Computed values

NbRuIrMo (No. 47)
functional: DFT-PBEsol
formation energy: -0.23 eV/atom

ZrSi (No. 225)
functional: RPA@r2SCAN
formation energy: -0.65 eV/atom
observed: ZrSi (phase not stated): formation enthalpy -35.4 kcal/mol (298 K)